First-principles data

According to DFT-r2SCAN, tetragonal strontium nickel titanium oxide Sr₄Ni₂Ti₂O₁₁ (I4/mmm, No. 139) has a formation energy from the elements of -2.74 eV/atom.
According to DFT-r2SCAN, TlMnSe2 (I-4m2) has a formation energy from the elements of -0.57 eV/atom.
At the HSE06+D3 level, BaSiOTeSe (Pna21) shows a formation energy from the elements of -1.91 eV/atom.
According to r²SCANh, rhombohedral barium bismuth hafnium oxide BaBi₂HfO₆ (R3, No. 146) has a formation energy from the elements of -2.36 eV/atom.
According to DFT-r2SCAN, tetragonal tantalum tungsten nitride Ta₂WN₂ (I4/mmm, No. 139) has a formation energy from the elements of -0.95 eV/atom.
According to r²SCAN+rVV10, CsPdF3 (I4/mcm) has a formation energy from the elements of -2.12 eV/atom.
At the DFT-PBE level, cubic indium zirconium chloride In₂ZrCl₆ (Fm3̄m, No. 225) shows a formation energy from the elements of -1.45 eV/atom.
At the DFT-r2SCAN level, trigonal rubidium protactinium fluoride RbPaF₆ (P3̄1c, No. 163) shows a formation energy from the elements of -3.83 eV/atom.
At the r²SCAN+rVV10 level, monoclinic thallium lutetium magnesium sulfide TlLuMg₃S₅ (P2/m, No. 10) shows a formation energy from the elements of -1.67 eV/atom.
At the r²SCAN+U level, trigonal uranium oxide U₂O₃ (P3̄m1, No. 164) shows a formation energy from the elements of -3.16 eV/atom.
According to DFT-PBE, rhombohedral strontium tin nitride SrSnN₂ (R3̄m, No. 166) has a formation energy from the elements of -0.22 eV/atom.
According to r²SCAN+U, Na13Ni7O20 (P2/m) has a formation energy from the elements of -1.30 eV/atom.
According to r²SCANh, rhombohedral NaLiGeF₆ (R3, No. 146) has a formation energy from the elements of -2.96 eV/atom.
At the r²SCANh level, rhombohedral rubidium lutetium oxide RbLuO₂ (R3̄m, No. 166) shows a formation energy from the elements of -2.95 eV/atom.
At the DFT-HSE06 level, B-type Tm₂O₃ shows a formation energy from the elements of -3.75 eV/atom. Experiment gives Tm2O3 (Ia-3) a formation enthalpy of -1899.9 kJ/mol (298 K).
At the r²SCAN+rVV10 level, tetragonal Cs₂HgSiO₄ (I4̄, No. 82) shows a formation energy from the elements of -1.99 eV/atom.
According to r²SCAN+rVV10, Cs2Sr2BiAs (P4mm) has a formation energy from the elements of -0.95 eV/atom.
At the r²SCAN+rVV10 level, cubic Tl₃(SO₄)F (Fm3̄m, No. 225) shows a formation energy from the elements of -1.48 eV/atom.
According to DFT-r2SCAN, orthorhombic thallium iron telluride TlFe₂Te₂ (Cmmm, No. 65) has a formation energy from the elements of -0.15 eV/atom.
According to HSEsol, triclinic Ba₃Bi₂Si₃O₁₂ (P1̄, No. 2) has a formation energy from the elements of -2.66 eV/atom.
According to DFT-PBE, orthorhombic lutetium aluminum boride Lu₂AlB₆ (Pmma, No. 51) has a formation energy from the elements of -0.55 eV/atom.
At the r²SCAN+rVV10 level, cubic barium magnesium chloride Ba₂MgCl₆ (Fm3̄m, No. 225) shows a formation energy from the elements of -2.71 eV/atom.
At the DFT-r2SCAN level, tetragonal titanium vanadium antimonide Ti₂VSb (P4₂/mmc, No. 131) shows a formation energy from the elements of -0.38 eV/atom.
According to r²SCAN+rVV10, rhombohedral KTl₂O₂F₃ (R3̄m, No. 166) has a formation energy from the elements of -1.70 eV/atom.